Simulation summary

Within GGA-PBEsol, a manganese-on-titanium substitution (Mn(Ti)) in V3Ti2ZrC6 (C2/m) (1-in-4 replacement) (remark: doubtful: it relaxed to a cell whose proportions differ from the given one's by over 8%) is found to have a substitution energy of 2.92 eV.

A neutral platinum monovacancy (V(Pt)) (site 4 of 4) in Pt4HfSe9Te (P3m1) (45-atom simulation cell, with respect to the elemental phases) was studied in r²SCAN (remark: doubtful: it includes the strain energy of another functional's geometry), where its formation energy equals 3.72 eV.

Within GGA-PBEsol, the (10-10) face of GaIn2AgSc4 (R-3m) (film thickness 5.6 Å) is found to have a surface energy of 1.33 J/m².

CoTeS (P3m1) was studied in rVV10, where its density of states within about 0.2 eV of the Fermi level equals 0.599 states/eV per atom, its mean Fermi velocity equals 4.331 10⁵ m/s, its shear modulus (Hill average) equals 20.20 GPa, its Young's modulus (Hill average) equals 53.90 GPa, its elastic constant C11 equals 125.8 GPa and its elastic constant C12 equals 50.45 GPa.

Zn4YSr3 (P4/mmm) was studied in vdW-DF-C09, where its density of states within about 0.2 eV of the Fermi level equals 0.679 states/eV per atom.

BaGeP2 (I-42d) was studied in PET-OMAD-S (machine-learned potential), where its volume equals 25.2 Å³ per atom.

Within rev-vdW-DF2, ZrHfCu4Se6 (Pm) is found to have a formation energy of -0.71 eV per atom.

A gallium-on-zinc substitution (Ga(Zn)) in SnZnCu2O4 (C2/m) (1-in-4 replacement) was studied in GGA-PBEsol, where its substitution energy equals -0.25 eV.

A two-dimensional crystal of CoMnS2 (P-4m2) (thickness 1 layer) was studied in DFT-LDA, where its work function equals 5.10 eV.

Within GGA-PBEsol, Bi2Sn4P (R-3m) is found to have an elastic constant C33 of 62.64 GPa, an elastic constant C44 of 36.96 GPa, a Poisson's ratio (Hill average) of 0.311, a longitudinal speed of sound in a polycrystal of 3.141 km/s, a transverse speed of sound in a polycrystal of 1.646 km/s and an elastic Debye temperature of 180.9 K.

An yttrium-on-niobium substitution (Y(Nb)) in A15 niobium-germanium (Pm-3n) (1-in-24 replacement) was studied in DFT-LDA (remark: doubtful: it includes the strain energy of another functional's geometry), where its substitution energy equals 1.03 eV.

Within GGA-PBEsol, As substituting for Te in SrAg2Te2 (I4/mmm) (1 in 18) is found to have a substitution energy of 0.92 eV.